Computed values

r2SCAN+rVV10 predicts that P21/m HfS3(001) on P4/nmm LaCuOSe(100) has a work of interfacial separation of 0.46 J m⁻², a shortest distance across the interface of 3.16 angstrom and an interface dipole Δ of 1.17 eV.